DFT results

Calculations on Sc3Ga5O12 (Ia-3d) with r²SCAN yield a crystallographic density D_x of 5.26 g/cm^3, a decomposition energy (negative if stable) of 51 meV atom⁻¹ and a cohesion energy of 5.72 eV per atom. Calculations on VCuAs2S6 (P1) with r2SCAN+rVV10 yield a crystallographic density D_x of 3.73 g/cm^3, a decomposition energy (negative if stable) of 149 meV atom⁻¹ and a cohesion energy of 3.70 eV per atom. Calculations on GdCd3 (P63/mmc) with r²SCAN yield a crystallographic density D_x of 8.68 g/cm^3, a decomposition energy (negative if stable) of -8 meV atom⁻¹, a cohesion energy of 2.11 eV per atom and a DOS(E_F) of 0.45 per eV per atom. Calculations on Ba3Mn2O8 (R-3m) with r²SCAN yield a crystallographic density D_x of 5.34 g/cm^3, a decomposition energy (negative if stable) of -62 meV atom⁻¹ and a cohesion energy of 5.28 eV per atom. In the lab, it shows a density of 5.25 g/cm³. With r²SCAN, we obtain for CsNaB10O14(OH)4 (Pc) a crystallographic density D_x of 2.50 g/cm^3, a decomposition energy (negative if stable) of -6 meV atom⁻¹ and a cohesion energy of 5.98 eV per atom. With r2SCAN+rVV10, we obtain for Au3K2CsSb2 (R-3m) a crystallographic density D_x of 6.98 g/cm^3, a decomposition energy (negative if stable) of -18 meV atom⁻¹ and a cohesion energy of 3.00 eV per atom. With r²SCAN, we obtain for AlYCO (P6_3mc) a crystallographic density D_x of 4.46 g/cm^3, a decomposition energy (negative if stable) of 23 meV atom⁻¹ and a cohesion energy of 6.38 eV per atom. Calculations on Fe10Re2Dy (Immm) with r²SCAN yield a crystallographic density D_x of 10.45 g/cm^3, a decomposition energy (negative if stable) of 73 meV atom⁻¹ and a DOS(E_F) of 0.62 per eV per atom. With r²SCAN, we obtain for Sc5Bi4Se (I4/mmm) a crystallographic density D_x of 7.32 g/cm^3, a decomposition energy (negative if stable) of 43 meV atom⁻¹, a cohesion energy of 4.18 eV per atom and a DOS(E_F) of 0.29 per eV per atom. Calculations on B-Ta2O5 (C2/c) with r²SCAN yield a crystallographic density D_x of 8.75 g/cm^3, a decomposition energy (negative if stable) of -112 meV atom⁻¹ and a cohesion energy of 7.39 eV per atom. In experiments on Ta2O5 (phase not stated), the density is 8.2 g/cm³ (printed as specific gravity). In experiments on Ta2O5 (rhombic), the cohesive energy is 7.1745 eV per atom (0 K). With r²SCAN, we obtain for TaTi7C8 (Fm-3m) a crystallographic density D_x of 6.19 g/cm^3, a decomposition energy (negative if stable) of -2 meV atom⁻¹, a cohesion energy of 7.33 eV per atom and a DOS(E_F) of 0.17 per eV per atom. Calculations on Y3Ni6Ge2 (Im-3m) with r²SCAN yield a crystallographic density D_x of 7.42 g/cm^3, a decomposition energy (negative if stable) of 36 meV atom⁻¹, a cohesion energy of 4.93 eV per atom and a DOS(E_F) of 0.30 per eV per atom. With r²SCAN, we obtain for LaAsS3 (Pna2_1) a crystallographic density D_x of 4.30 g/cm^3, a decomposition energy (negative if stable) of 39 meV atom⁻¹ and a cohesion energy of 4.46 eV per atom. Calculations on TaSc4N5 (I4/m) with r²SCAN yield a crystallographic density D_x of 6.48 g/cm^3, a decomposition energy (negative if stable) of 25 meV atom⁻¹, a cohesion energy of 6.84 eV per atom and a DOS(E_F) of 0.22 per eV per atom. Calculations on SrS2 (I4/mcm) with r2SCAN+rVV10 yield a crystallographic density D_x of 3.55 g/cm^3, a decomposition energy (negative if stable) of 4 meV atom⁻¹ and a cohesion energy of 4.35 eV per atom. With r2SCAN+U, we obtain for CdCuF4 (I4/mcm) a crystallographic density D_x of 5.73 g/cm^3 and a decomposition energy (negative if stable) of -9 meV atom⁻¹. With r2SCAN+rVV10, we obtain for ordered HgSe0.25S0.75 (Pmn2_1) a crystallographic density D_x of 7.68 g/cm^3, a decomposition energy (negative if stable) of 42 meV atom⁻¹, a cohesion energy of 2.07 eV per atom and a DOS(E_F) of 0.00 per eV per atom. With SCAN, we obtain for Ba3Hf2O7 (I4/mmm) a crystallographic density D_x of 7.75 g/cm^3. Calculations on MoTe2O7 (P2_1/c) with r²SCAN yield a crystallographic density D_x of 5.13 g/cm^3, a decomposition energy (negative if stable) of -9 meV atom⁻¹ and a cohesion energy of 4.48 eV per atom. Calculations on ordered Mg0.5Hg0.5Se (Pmn2_1) with r2SCAN+rVV10 yield a crystallographic density D_x of 5.79 g/cm^3, a decomposition energy (negative if stable) of 35 meV atom⁻¹ and a cohesion energy of 2.82 eV per atom. With r²SCAN, we obtain for Zn2Tb3Nd (P2_1/m) a crystallographic density D_x of 7.90 g/cm^3, a decomposition energy (negative if stable) of 10 meV atom⁻¹ and a DOS(E_F) of 0.44 per eV per atom. Calculations on Ca3SbN (Pm-3m) with r2SCAN+rVV10 yield a crystallographic density D_x of 3.78 g/cm^3, a decomposition energy (negative if stable) of -136 meV atom⁻¹ and a cohesion energy of 4.18 eV per atom. With r²SCAN, we obtain for Co (Im-3m) a crystallographic density D_x of 8.92 g/cm^3, a decomposition energy (negative if stable) of -6 meV atom⁻¹, a cohesion energy of 4.73 eV per atom and a DOS(E_F) of 0.93 per eV per atom. Experimentally, Co (P63/mmc) has a cohesive energy of 4.44 eV per atom (sublimation energy). Experimentally, Co (α) has a density of 8.9 g/cm³ (293 K). With r²SCAN, we obtain for BaAgTeF (P4/nmm) a crystallographic density D_x of 6.48 g/cm^3, a decomposition energy (negative if stable) of -46 meV atom⁻¹ and a cohesion energy of 4.21 eV per atom. Calculations on Mn3V2O8 (Cmce) with r2SCAN+U yield a crystallographic density D_x of 4.24 g/cm^3 and a decomposition energy (negative if stable) of -18 meV atom⁻¹. With r²SCAN, we obtain for Sn7Mn4Tm4 (I4/mmm) a crystallographic density D_x of 8.63 g/cm^3, a decomposition energy (negative if stable) of -12 meV atom⁻¹ and a DOS(E_F) of 0.31 per eV per atom. With r²SCAN, we obtain for zinc-blende InAs a crystallographic density D_x of 5.53 g/cm^3, a decomposition energy (negative if stable) of -309 meV atom⁻¹ and a cohesion energy of 3.02 eV per atom. As measured, it has a density of 5672 kg/m³ (cubic -43m) and a cohesive energy of 549 kJ/mol (zinc blende). With r2SCAN+rVV10, we obtain for alpha-BeH2 (Ibam) a crystallographic density D_x of 0.80 g/cm^3 and a cohesion energy of 2.95 eV per atom. Measurements on BeH2 (amorphous) find a density of 0.65 g/cm³ (298 K). Calculations on ScHfSi2 (P21/m) with r²SCAN yield a crystallographic density D_x of 6.68 g/cm^3, a decomposition energy (negative if stable) of 19 meV atom⁻¹, a cohesion energy of 5.78 eV per atom and a DOS(E_F) of 0.44 per eV per atom. Calculations on BiNiO5As (P-1) with r2SCAN+U yield a crystallographic density D_x of 6.71 g/cm^3 and a decomposition energy (negative if stable) of -12 meV atom⁻¹. Calculations on MoMgO3 (Pnma) with r2SCAN+U yield a crystallographic density D_x of 5.22 g/cm^3 and a decomposition energy (negative if stable) of 84 meV atom⁻¹. With r²SCAN, we obtain for Ag2SiF6 (C2/m) a crystallographic density D_x of 5.08 g/cm^3, a decomposition energy (negative if stable) of -45 meV atom⁻¹ and a cohesion energy of 4.18 eV per atom.